DFT results

r²SCAN+D3(BJ)+SOC run on Sc4SnC2Se(11-20) (space group P-6m2, No. 187), 8.5 Å film finished: calculated E_gap = 0.22 eV
HISS run on Ti2NbRu3, (110) thin film, about 9 Å thick ({110} on the underlying cubic axes) finished: density of electronic states g(E) within roughly 0.2 eV on either side of the Fermi level = 0.433 states/eV per atom
r2SCAN run on CuSn2 (space group Pnma, No. 62) finished: calculated E_gap = 0.00 eV
SOGGA run on Ni3N (space group P6322, No. 182), P_N center, 1 in 6 finished: density of electronic states g(E) within roughly 0.4 eV on either side of the Fermi level = 0.669 states/eV per atom
HSE06+D3(BJ) run on In5GaSe3S3 (space group P1, No. 1) finished: calculated maximum gap around the Fermi energy = 1.453 eV, calculated highest occupied to lowest unoccupied eigenvalue gap = 1.453 eV
PBEsol run on NbTi5Si6 (space group Immm), Al substituting for Si (site 1 of 3), 1 in 12 finished: substitutional energy = 0.31 eV
HSE06 run on V8Mo3 (space group C2/m), (110) surface, 7.9 Å film finished: calculated E_gap = 0.00 eV
HSE06 run on BaInTeO6(11-20) (space group P312, No. 149), 8.2 Å film finished: work function φ = 7.63 eV
HSE06+D3(BJ) run on Zr2TiS6 (space group P-3m1) finished: calculated maximum gap around the Fermi energy = 1.159 eV, calculated highest occupied to lowest unoccupied eigenvalue gap = 1.159 eV
PBEsol run on K2RuO2F4 (space group C2/m, No. 12), Cl_O center, 1 in 8 (remark: doubtful: differences from other cells or methods may come from unequal k-meshes, smearings or other settings) finished: largest single-site spin moment (m_max) = 1.389 Bohr magnetons
r2SCAN run on Mn3Co (space group Pm-3m, No. 221), Ru_Co center, 1 in 8 (remark: doubtful: it includes the strain energy of another functional's geometry) finished: substitutional energy = 0.24 eV
r2SCAN run on ZrIn3 (space group I4/mmm, No. 139) finished: volume per atom = 22.4 Å³/atom
PBEsol+SOC run on Ir4Co (space group I4/m, No. 87) finished: density of electronic states g(E) within roughly 0.2 eV on either side of the Fermi level = 1.115 states/eV per atom, largest single-site spin moment (m_max) = 1.020 Bohr magnetons, largest magnitude of the atomic orbital moment μL = 0.049 Bohr magnetons
r2SCAN run on BiAlO3, (100) thin film, about 8 Å thick (on the ordered crystal's own axes), with La for the outermost Bi finished: ionization energy = 5.81 eV
r2SCAN run on LaPdGa (space group P-62m, No. 189) finished: a-axis length = 7.300 Å, cell length c = 4.232 Å
HSE06 run on NaLaFeWO6 (space group P21) finished: density of electronic states g(E) within roughly 0.4 eV on either side of the Fermi level = 0.000 states/eV per atom, largest single-site spin moment (m_max) = 3.576 Bohr magnetons
r²SCAN+SOC run on Ba2Pd3In (space group R-3m) finished: density of electronic states g(E) within roughly 0.4 eV on either side of the Fermi level = 0.574 states/eV per atom
HSE06 run on Mg5SSe4 (space group Immm, No. 71), P_S center, 1 in 7 finished: a-axis length = 3.844 Å, unit-cell parameter b = 5.421 Å, cell length c = 19.08 Å, average distance from the dopant site to its 6 nearest neighbors = 2.690 Å, relative change in volume per atom = 0.278 %
r2SCAN run on Ti2Co3Pt3 (space group R-3m) (remark: doubtful) finished: E_form = -0.59 eV atom⁻¹
PET-OMat-S (machine-learned potential) run on Hf4TaC3N2 (space group Cm, No. 8), neutral N_C center (next to 5 Hf and 1 Ta), 30-atom cell, from the pure elements finished: ΔEf = -1.32 eV
HSE06 run on MgNi2Si2, (100) thin film, about 11 Å thick (on the ordered crystal's own axes), with Sc for the outermost Mg finished: work function φ = 4.55 eV
B3PW91 run on YGe2TaO8 (space group I-4m2) finished: calculated maximum gap around the Fermi energy = 5.560 eV, calculated highest occupied to lowest unoccupied eigenvalue gap = 5.560 eV
PBEsol run on L12 Fe3Ga finished: magnetic moment per atom = 1.71 Bohr magnetons per atom
HSE06 run on FeCo7 (space group P-6m2, No. 187) finished: magnetic moment per atom = 1.94 Bohr magnetons per atom